DFT results

We ran transition-state theory on rev-vdW-DF2//r2SCAN+rVV10 on dicarbonyl(cyclopentadienyl)cobalt adsorbed on a full inhibitor layer of acetic acid (bound by AcOH → C2H3O2* + ½ H2; 6.7 per nm²), less one molecule per cell, on clean copper (111) surface (1.48 nm² surface unit cell, gas-phase pressure of 10 Pa) (remark: not checked against measurements; with estimated vibrations) and found that its log10 of the equilibrium fractional coverage by the intact molecule at 250 °C, ignoring reactions is -8.8.
When the reaction AlH3(NMe3) → AlH3* + NMe3 (AlH3(NMe3) = trihydrido(trimethylamine)aluminium) at a full inhibitor layer of (dimethylamino)trimethylsilane (bound by SiMe3(NMe2) + H* → SiC3H9* + C2H7N; 2.8 per nm²), less one molecule per cell, on amorphous SiO2 with 4.1 OH/nm² (cell footprint 1.45 nm²) is calculated with HSE06-D3(BJ)//r2SCAN+rVV10 (remark: not checked against measurements; from a constrained structure, not a true saddle; one patch of a glass that a learned potential made; the products lie above the transition state; the slab has a lower form), the ΔE‡ relative to the separated reactants is -0.17 eV and the TS energy on the inhibited surface relative to that on the uninhibited surface, each at its best site is 0.22 eV.
When tetrakis(dimethylamido)hafnium adsorbed on a full inhibitor layer of pinacolborane (bound by HBpin + H* → BC6H12O2* + H2; 1.7 per nm²) on amorphous Si3N4 with 4.3 NH2 and 4.3 NH per nm² (1.16 nm² cell, gas at 10 Pa) is calculated with transition-state theory on ωB97M-V//r2SCAN+rVV10 (remark: not checked against measurements; one patch of a glass that a learned potential made; the slab has a lower form; with estimated vibrations), the log10 of the equilibrium fractional coverage by the intact molecule at 250 °C, ignoring reactions is -6.6.
We ran ωB97M-V//r2SCAN+rVV10 on dimethylbis(methylcyclopentadienyl)hafnium adsorbed on a full inhibitor layer of acetylacetone (enol) (bound by Hacac + OH* → C5H7O2* + H2O; 3.3 per nm²), less one molecule per cell, on amorphous HfO2 with 6.7 OH/nm² (cell footprint 1.19 nm²) (remark: not checked against measurements; one patch of a glass that a learned potential made) and found that its energy of molecular adsorption, with negative values meaning bound is -0.82 eV.
When the reaction [C6H6N]* + Hf(MeCp)2Me2 → Me* + [C6H6N]Hf(MeCp)2Me* (Hf(MeCp)2Me2 = dimethylbis(methylcyclopentadienyl)hafnium) at a full inhibitor layer of aniline (bound by aniline → C6H6N* + ½ H2; 1.9 per nm²), less one molecule per cell, on bare Ru(0001) (1.57 nm² cell, gas at 10 Pa) is calculated with transition-state theory on optB88-vdW//r2SCAN+rVV10 (remark: not checked against measurements; from a constrained structure, not a true saddle; the true top may be higher; with estimated vibrations), the log10(k/s⁻¹) from the adsorbed state at 250 °C is 9.1.
When the reaction O-H* + MoO2Cl2 → O-MoO2Cl* + HCl at a full inhibitor layer of pyridine (bound by pyridine → C5H4N* + H*; 2.0 per nm²), less one molecule per cell, on a-MoO3 with 4.1 OH/nm² (Mo native oxide model) (cell footprint 1.46 nm²) is calculated with rev-vdW-DF2//r2SCAN+rVV10 (remark: not checked against measurements; a structure isn't fully relaxed; one patch of a glass that a learned potential made), the reaction energy with the products still adsorbed, referenced to the separated reactants is -1.06 eV.
We ran transition-state theory on r2SCAN+rVV10 on the reaction O-H* + Mo(NMe2)4 → O-Mo(NMe2)3* + HNMe2 (Mo(NMe2)4 = tetrakis(dimethylamido)molybdenum) on amorphous WO3 with 4.1 OH per nm² (a model of tungsten's native oxide) (1.46 nm² cell, gas at 10 Pa) (remark: this method missed its lab check on sticking probabilities; a lower path may exist; one patch of a glass that a learned potential made) and found that its log10 of the reverse rate constant in s⁻¹ at 250 °C is 8.2 and its log10 of the reactive sticking probability at 250 °C is 0.0.
We ran optB88-vdW//r2SCAN+rVV10 on H2O adsorbed on a full inhibitor layer of acetylacetone (enol) (bound by Hacac + OH* → C5H7O2* + H2O; 2.5 per nm²) on disordered RuO2 layer on Ru(0001), with 3.8 OH per nm² (a model of ruthenium's native oxide) (cell footprint 1.57 nm²) (remark: r2SCAN+rVV10 missed its lab check on layers' densities and losses; its electronic state is in doubt; one patch of a glass that a learned potential made) and found that its energy of molecular adsorption, with negative values meaning bound is -1.04 eV.
We ran r2SCAN+rVV10 on the reaction [C4H9S]* + MoCl5 → Cl* + [C4H9S]MoCl4 at a full inhibitor layer of butanethiol (bound by BuSH → C4H9S* + ½ H2; 6.1 per nm²) on clean cobalt (0001) surface (cell footprint 1.47 nm²) (remark: not checked against measurements) and found that its reaction energy with the products still adsorbed, referenced to the separated reactants is -0.90 eV.
We ran transition-state theory on optB88-vdW//r2SCAN+rVV10 on the reaction Ru(acac)2(CO)2 → RuC12H14O6* (in which its C bonds to the surface's O; Ru(acac)2(CO)2 = bis(acetylacetonato)dicarbonylruthenium) on amorphous TiO2 with 4.1 OH per nm² (1.46 nm² cell, gas at 10 Pa) (remark: r2SCAN+rVV10 missed its lab check on sticking probabilities; a lower, reacted state exists; one patch of a glass that a learned potential made; the product can fall back, so it assumes a further step that takes 1 s; with estimated vibrations) and found that its log10 of the net rate per site in s⁻¹ at 150 °C, ignoring competing reactions is -11.0, its log10 of the net rate per site in s⁻¹ at 250 °C, ignoring competing reactions is -12.1, its log10 of the net rate per site in s⁻¹ at 350 °C, ignoring competing reactions is -12.9 and its log10 of the net rate per site in s⁻¹ at 450 °C, ignoring competing reactions is -13.5.
We ran r2SCAN+rVV10 on an inhibitor layer of bis(dimethylamino)dimethylsilane (bound by SiMe2(NMe2)2 → SiC4H12N* + C2H6N*) on distorted cubic TaN(100), bare (cell footprint 1.54 nm²) (remark: this method missed its lab check on layers' densities and losses; its electronic state is in doubt) and found that its reaction energy per newly adsorbed molecule as the surface density rises from 0 to 0.6 molecules/nm² is -2.71 eV.
When the reaction LaCp3 → C15H14La* + H* (by C-H scission, on the surface's metal atoms; LaCp3 = tris(cyclopentadienyl)lanthanum) on clean (100) surface of TiN (1.16 nm² surface unit cell, gas-phase pressure of 10 Pa) is calculated with transition-state theory on r2SCAN+rVV10 (remark: this method missed its lab check on sticking probabilities; assumes that the H is carried off), the log10 of the net rate per site in s⁻¹ at 150 °C, ignoring competing reactions is 1.5, the log10 of the net rate per site in s⁻¹ at 250 °C, ignoring competing reactions is 1.3, the log10 of the net rate per site in s⁻¹ at 350 °C, ignoring competing reactions is 0.9 and the log10 of the net rate per site in s⁻¹ at 450 °C, ignoring competing reactions is 0.7.
We ran rev-vdW-DF2//r2SCAN+rVV10 on H2 adsorbed on a full inhibitor layer of C6H6 (bound by C6H6 → C6H5* + ½ H2; 2.7 per nm²) on clean tungsten (110) surface (cell footprint 1.48 nm²) (remark: r2SCAN+rVV10 missed its lab check on layers' densities and losses) and found that its energy of molecular adsorption, with negative values meaning bound is -0.08 eV.
When MoOCl4 adsorbed on bare TiC(100) (1.21 nm² cell) is calculated with transition-state theory on rev-vdW-DF2//r2SCAN+rVV10 (remark: not checked against measurements), the Arrhenius activation energy Ea,des for desorption of the intact molecule, T = 250 °C is 3.42 eV, the log10 of the molecular desorption rate constant in s⁻¹ at 150 °C is -22.0, the log10 of the molecular desorption rate constant in s⁻¹ at 250 °C is -14.2, the log10 of the molecular desorption rate constant in s⁻¹ at 350 °C is -8.9 and the log10 of the molecular desorption rate constant in s⁻¹ at 450 °C is -5.1.
We ran transition-state theory on optB88-vdW//r2SCAN+rVV10 on the reaction [C6H5O3P]H* + MoCl5 → [C6H5O3P]MoCl4* + HCl at a full inhibitor layer of phenylphosphonic acid (bound by PhPO3H2 + OH* → PC6H6O3* + H2O; 3.6 per nm²), less one molecule per cell, on amorphous Al2O3 with 7.2 OH per nm² (1.11 nm² cell, gas at 10 Pa) (remark: not checked against measurements; an unconfirmed saddle; one patch of a glass that a learned potential made; the reference layer relaxed to a lower form; the slab has a lower form; with estimated vibrations) and found that its log10 of the net rate per site in s⁻¹ at 250 °C, ignoring competing reactions is -9.1, its log10 of the net rate per site in s⁻¹ at 400 °C, ignoring competing reactions is -7.6 and its log10 of the net rate per site in s⁻¹ at 550 °C, ignoring competing reactions is -6.6.
We ran transition-state theory on optB88-vdW//r2SCAN+rVV10 on (dimethylamino)trimethylsilane adsorbed on clean tantalum (110) surface (1.23 nm² surface unit cell, gas-phase pressure of 10 Pa) (remark: not checked against measurements) and found that its log10 of the equilibrium fractional coverage by the intact molecule at 250 °C, ignoring reactions is -4.7.
We ran rev-vdW-DF2//r2SCAN+rVV10 on the reaction Ru(EtCp)2 → Ru(EtCp)* + EtCp* (Ru(EtCp)2 = bis(ethylcyclopentadienyl)ruthenium) on clean iridium (111) surface (cell footprint 1.02 nm²) (remark: r2SCAN+rVV10 missed its lab check on barriers; a higher saddle may lie on the way; crowded by its periodic images) and found that its ΔE‡ relative to the separated reactants is -1.91 eV.
We ran transition-state theory on HSE06-D3(BJ)//r2SCAN+rVV10 on the reaction Ru(dmbd)(CO)3 → Ru(dmbd)(CO)2* + CO (Ru(dmbd)(CO)3 = tricarbonyl(2,3-dimethylbutadiene)ruthenium) on amorphous Si2N2O surface terminated with 1.7 NH2, 3.4 OH and 3.4 NH groups per nm² (1.18 nm² surface unit cell, gas-phase pressure of 10 Pa) (remark: r2SCAN+rVV10 missed its lab check on sticking probabilities; its edge-sharing tetrahedra may be unusually reactive; one patch of a glass that a learned potential made; the slab has a lower form) and found that its Arrhenius parameter Ea for the rate constant from the adsorbed state at 250 °C is 1.78 eV, its log10(k/s⁻¹) from the adsorbed state at 250 °C is -3.9, its log10 of the reverse rate constant in s⁻¹ at 250 °C is 9.0 and its log10 of the reactive sticking probability at 250 °C is -15.2.